transition-state theory on r²SCAN+rVV10 (no better than guessing on published processes) run on bare TiN(100) versus amorphous SiO2 with 4.1 OH per nm², initial uptake of MoCl5 after the inhibitor 1,3-dimethylimidazol-2-ylidene (100 Pa; a layer with a one-molecule gap in each cell wherever it stays), precursor at 10 Pa (remark: this method missed its lab check on sticking probabilities; first steps on ideal surfaces, not a film's selectivity; one patch of a glass that a learned potential made; the slab has a lower form; this approach missed its lab check on selectivity; uptake on SiO2 may be too low; uptake on TiN(100) may be too high) finished: decades of uptake selectivity, TiN(100) over SiO2, at 250 °C = 1.0, decades of uptake selectivity, TiN(100) over SiO2, at 400 °C = 1.8, decades of uptake selectivity, TiN(100) over SiO2, at 550 °C = 2.2